Simulation summary

## CsLiNpBr6 [P-31c, No. 163]
r2SCAN+U results
mean Bader charge (Cs): 0.89 e
mean Bader charge (Li): 0.92 e
mean Bader charge (Np): 2.19 e
mean Bader charge (Br): -0.67 e